First-principles data

gas-phase cleavage of the parent ion H$_{2}$O⁺ into the fragment ion OH⁺ and atomic H was studied in ωB97M-V//ωB97X-D3(BJ) (remark: not checked against measurements), where its dissociation energy at 0 K equals 5.49 eV.
Within ωB97M-V//ωB97X-D3(BJ), the gas-phase dissociation SiMe2F⁻ → SiMe2 + F⁻ (remark: not checked against measurements) is found to have a dissociation energy at 0 K of 3.27 eV.
the gas-phase dissociation TiF2(NH2)⁻ → TiF2 + NH2⁻ was studied in ωB97M-V//ωB97X-D3(BJ) (remark: not checked against measurements; a ground state's spin is unsure; spin-contaminated), where its dissociation energy at 0 K equals 3.93 eV.
the gas-phase reaction WF$_{4}$(OH)⁻ → WF$_{3}$(OH) + F⁻ was studied in ωB97M-V//ωB97X-D3(BJ) (remark: not checked against measurements; a ground state's spin is unsure), where its dissociation energy at 0 K equals 3.38 eV.
the gas-phase dissociation MoCpMe(CO)3⁺ → MoMe(CO)3 + Cp⁺ was studied in ωB97M-V//ωB97X-D3(BJ) (remark: not checked against measurements), where its dissociation energy at 0 K equals 5.33 eV.
the gas-phase dissociation SbFBr⁺ → SbBr⁺ + F was studied in ωB97M-V//ωB97X-D3(BJ) (remark: not checked against measurements), where its dissociation energy at 0 K equals 4.17 eV.
the gas-phase dissociation InH(OMe)⁺ → InH + OCH3⁺ (rearranged) was studied in ωB97M-V//ωB97X-D3(BJ) (remark: not checked against measurements), where its dissociation energy at 0 K equals 1.97 eV.
Within ωB97M-V//ωB97X-D3(BJ), the unimolecular decomposition TaF$_{5}$(CO)⁻ → F + TaF$_{4}$(CO)⁻ in vacuum (remark: not checked against measurements) is found to have a dissociation energy at 0 K of 5.49 eV.
Within ωB97M-V//ωB97X-D3(BJ), the decomposition of gaseous CHF$_{2}$CF$_{2}$CH$_{2}$F⁻ (loosely associated fragments) into neutral CHF$_{2}$CF$_{2}$CH$_{2}$ and the F⁻ anion (parent molecule: 1,1,2,2,3-pentafluoropropane) (remark: not checked against measurements; the ion is at best metastable) is found to have a dissociation energy at 0 K of 1.35 eV.
Within ωB97M-V//ωB97X-D3(BJ), the gas-phase dissociation ZnMe(SiH3)⁻ → Zn(SiH3)⁻ + CH3 (remark: not checked against measurements; the ion is at best metastable) is found to have a dissociation energy at 0 K of 1.65 eV.
the unimolecular decomposition GaClI$_{2}$⁻ → I + GaClI⁻ in vacuum was studied in ωB97M-V//ωB97X-D3(BJ) (remark: not checked against measurements), where its dissociation energy at 0 K equals 1.66 eV.
the gas-phase dissociation SiH2(SiMe3)⁺ → SiH(SiMe3) + H⁺ was studied in ωB97M-V//ωB97X-D3(BJ) (remark: not checked against measurements), where its dissociation energy at 0 K equals 9.54 eV.
Within ωB97M-V//ωB97X-D3(BJ), the gas-phase dissociation SeOF4⁻ → SeOF3 + F⁻ (remark: not checked against measurements) is found to have a dissociation energy at 0 K of 3.47 eV.
Within ωB97M-V//ωB97X-D3(BJ), the gas-phase dissociation InH3(OH2)⁺ (in loosely held pieces) → InH3⁺ (as loosely held pieces) + H2O (remark: not checked against measurements) is found to have a dissociation energy at 0 K of 1.22 eV.
Within ωB97M-V//ωB97X-D3(BJ), the gas-phase dissociation SiHMe(OEt)⁺ → SiH(OEt) + CH3⁺ (remark: not checked against measurements) is found to have a dissociation energy at 0 K of 5.64 eV.
the gas-phase dissociation AlCl2(PH3)⁺ → AlCl(PH3)⁺ + Cl was studied in ωB97M-V//ωB97X-D3(BJ) (remark: not checked against measurements), where its dissociation energy at 0 K equals 4.77 eV.
Within ωB97M-V//ωB97X-D3(BJ), the gas-phase dissociation InH2(NH3)⁻ (in loosely held pieces) → InH(NH3)⁻ (as loosely held pieces) + H (remark: not checked against measurements) is found to have a dissociation energy at 0 K of 2.64 eV.
Within ωB97M-V//ωB97X-D3(BJ), the gas-phase dissociation Rh(allyl)(CO)3⁻ (rearranged) → Rh(CO)3⁻ + allyl (remark: not checked against measurements) is found to have a dissociation energy at 0 K of 0.69 eV.
Within ωB97M-V//ωB97X-D3(BJ), the gas-phase dissociation BrNO⁻ (in loosely held pieces) → NBr + O⁻ (remark: not checked against measurements) is found to have a dissociation energy at 0 K of 6.37 eV.
Within ωB97M-V//ωB97X-D3(BJ), the unimolecular decomposition InClBr$_{2}$⁻ → Cl + InBr$_{2}$⁻ in vacuum (remark: not checked against measurements) is found to have a dissociation energy at 0 K of 2.79 eV.
Within ωB97M-V//ωB97X-D3(BJ), the gas-phase reaction SiFBrI⁻ → SiFI + Br⁻ (remark: not checked against measurements) is found to have a dissociation energy at 0 K of 1.89 eV.
Within ωB97M-V//ωB97X-D3(BJ), the gas-phase dissociation CoMe(CO)2⁺ → Co(CO)2 + CH3⁺ (remark: not checked against measurements; the double hybrid and the other functionals disagree; a ground state's spin is unsure) is found to have a dissociation energy at 0 K of 4.18 eV.
the gas-phase dissociation BiMe2⁺ → BiMe⁺ + CH3 was studied in ωB97M-V//ωB97X-D3(BJ) (remark: not checked against measurements), where its dissociation energy at 0 K equals 2.08 eV.
the reaction GeF(OH)$_{2}$⁺(g) → GeF(OH)(g) + OH⁺(g) was studied in ωB97M-V//ωB97X-D3(BJ) (remark: not checked against measurements), where its dissociation energy at 0 K equals 6.44 eV.